Simulation summary

Formula  Space group  Method  Remark  Result  experimental value
SrHfBiSb5  P4/mmm  GGA-PBEsol  -  D_calc 8.432 g/cc; mean nearest-neighbor separation 3.213 Å; unit cell dimension a 5.131 Å; unit-cell parameter c 8.109 Å; mean bond length at the Bi site for 8-fold coordination 3.153 Å; mean bond length at the Sb site for 8-fold coordination 3.297 Å  -
spinel Y2CdSe4  Fd-3m  GGA-PBEsol  -  D_calc 5.155 g/cc; mean nearest-neighbor separation 2.692 Å; unit cell dimension a 11.60 Å; mean bond length at the Cd site for 4-fold coordination 2.637 Å  a = 11.65 Å (spinel)
CaY2Te3Se  Pm  GGA-PBEsol  -  D_calc 5.137 g/cc; mean nearest-neighbor separation 2.953 Å; unit cell dimension a 7.320 Å; unit-cell parameter b 4.233 Å; unit-cell parameter c 7.540 Å; cell angle beta (conventional cell) 109.9 degrees  -
Cr2TaNbO8 (chromium tantalum niobium oxide)  Imm2  GGA-PBEsol  -  D_calc 6.534 g/cc; mean nearest-neighbor separation 1.935 Å; unit cell dimension a 6.568 Å; unit-cell parameter b 6.577 Å; unit-cell parameter c 5.952 Å; mean bond length at the Ta site for 6-fold coordination 1.987 Å  -
ordered Al0.75Ga0.25N  P-43m  GGA-PBEsol  -  D_calc 4.011 g/cc; mean nearest-neighbor separation 1.902 Å; unit cell dimension a 4.407 Å; mean bond length at the Ga site for 4-fold coordination 1.948 Å; mean bond length at the Al site for 4-fold coordination 1.895 Å  -
NaPd2O3  R-3m  GGA-PBE  -  D_calc 5.148 g/cc; mean nearest-neighbor separation 2.118 Å; unit cell dimension a 6.147 Å; unit-cell parameter c 16.79 Å; mean bond length at the Na site for 6-fold coordination 2.499 Å  -
Ag2InGaSe4  I-4  GGA-PBE  -  D_calc 5.442 g/cc; mean nearest-neighbor separation 2.537 Å; unit cell dimension a 6.115 Å; unit-cell parameter c 11.69 Å; mean bond length at the Ga site for 4-fold coordination 2.462 Å; mean bond length at the In site for 4-fold coordination 2.644 Å  -
AlInGa2O6  Cm  GGA-PBE  -  D_calc 5.422 g/cc; mean nearest-neighbor separation 1.898 Å; unit cell dimension a 12.52 Å; unit-cell parameter b 3.131 Å; unit-cell parameter c 6.069 Å; cell angle beta (conventional cell) 103.7 degrees  -
Te3CrO12  Pmm2  GGA-PBE  doubtful  D_calc 4.739 g/cc; mean nearest-neighbor separation 1.849 Å; unit cell dimension a 5.341 Å; unit-cell parameter b 10.64 Å; unit-cell parameter c 3.862 Å; mean bond length at the Te site for 5-fold coordination 1.923 Å  -
Ge6SnC  Cm  GGA-PBEsol  -  D_calc 5.629 g/cc; mean nearest-neighbor separation 2.262 Å; unit cell dimension a 6.736 Å; unit-cell parameter b 11.70 Å; unit-cell parameter c 12.73 Å; cell angle beta (conventional cell) 90.71 degrees  -
ordered Sb2Se0.5S2.5  Cm  PBE+D3(BJ)  -  D_calc 5.012 g/cc; mean nearest-neighbor separation 2.706 Å; unit cell dimension a 18.38 Å; unit-cell parameter b 3.903 Å; unit-cell parameter c 6.759 Å; cell angle beta (conventional cell) 97.12 degrees  -
SnPbGe2Se2S2  P1  GGA-PBEsol  -  D_calc 6.049 g/cc; mean nearest-neighbor separation 2.624 Å; unit cell dimension a 4.036 Å; unit-cell parameter b 5.821 Å; unit-cell parameter c 8.109 Å; mean bond length at the Ge site for 6-fold coordination 2.829 Å  -
ordered Al0.25In0.75Sb  P-43m  LDA  -  D_calc 5.601 g/cc; mean nearest-neighbor separation 2.702 Å; unit cell dimension a 6.337 Å; mean bond length at the In site for 4-fold coordination 2.774 Å; mean bond length at the Al site for 4-fold coordination 2.658 Å  -
ordered GaSe0.5S0.5  P-6m2  PBE+D3(BJ)  doubtful  D_calc 4.474 g/cc; unit-cell parameter c 15.73 Å  -
Cd2Zn2TeSe3  R3m  LDA  -  D_calc 5.819 g/cc; mean nearest-neighbor separation 2.505 Å; unit cell dimension a 4.160 Å; unit-cell parameter c 41.12 Å; mean bond length at the Te site for 4-fold coordination 2.676 Å; mean bond length at the Se site for 4-fold coordination 2.524 Å  -
TiNb3Li4  Im-3m  GGA-PBEsol  -  D_calc 4.962 g/cc; mean nearest-neighbor separation 2.680 Å; unit cell dimension a 6.190 Å; mean bond length at the Nb site for 8-fold coordination 2.680 Å; mean bond length at the Ti site for 8-fold coordination 2.680 Å  -
RbK5F6 (rubidium potassium fluoride)  C2/m  GGA-PBEsol  -  D_calc 2.839 g/cc; mean nearest-neighbor separation 2.636 Å; unit cell dimension a 6.566 Å; unit-cell parameter b 11.37 Å; unit-cell parameter c 6.563 Å; cell angle beta (conventional cell) 109.5 degrees  -
GaAlB4As6  Cm  GGA-PBE  -  D_calc 4.837 g/cc; mean nearest-neighbor separation 2.159 Å; unit cell dimension a 13.60 Å; unit-cell parameter b 3.578 Å; unit-cell parameter c 8.638 Å; cell angle beta (conventional cell) 105.6 degrees  -
YAl3N4 (yttrium aluminum nitride)  Pmmm  LDA  -  D_calc 4.769 g/cc; mean nearest-neighbor separation 2.060 Å; unit cell dimension a 2.976 Å; unit-cell parameter b 4.400 Å; unit-cell parameter c 6.007 Å; mean bond length at the Al site for 6-fold coordination 2.114 Å  -
Pt3Te2Se2S2  P1  GGA-PBEsol  -  D_calc 9.662 g/cc; mean nearest-neighbor separation 2.505 Å; unit cell dimension a 6.160 Å; unit-cell parameter b 6.170 Å; unit-cell parameter c 6.197 Å; mean bond length at the Se site for 3-fold coordination 2.528 Å  -
CoNiCd2Sb8 (cobalt nickel cadmium antimonide)  P-1  GGA-PBE  -  D_calc 7.396 g/cc; mean nearest-neighbor separation 2.603 Å; unit cell dimension a 6.592 Å; unit-cell parameter b 6.626 Å; unit-cell parameter c 6.767 Å; mean bond length at the Ni site for 6-fold coordination 2.607 Å  -
Cd2Mg5Zn3Te10 (cadmium magnesium zinc telluride)  Pm  GGA-PBEsol  -  D_calc 4.736 g/cc; mean nearest-neighbor separation 2.711 Å; unit cell dimension a 7.792 Å; unit-cell parameter b 4.475 Å; unit-cell parameter c 18.48 Å; cell angle beta (conventional cell) 98.44 degrees  -
Bi2TaNbO8 (bismuth tantalum niobium oxide)  Pm  GGA-PBEsol  -  D_calc 8.152 g/cc; mean nearest-neighbor separation 2.046 Å; unit cell dimension a 4.560 Å; unit-cell parameter b 3.213 Å; unit-cell parameter c 11.40 Å; cell angle beta (conventional cell) 90.11 degrees  -
Pt3ZnNi2  C2/m  GGA-PBE  -  D_calc 15.41 g/cc; mean nearest-neighbor separation 2.630 Å; unit cell dimension a 8.223 Å; unit-cell parameter b 3.895 Å; unit-cell parameter c 5.334 Å; cell angle beta (conventional cell) 104.4 degrees  -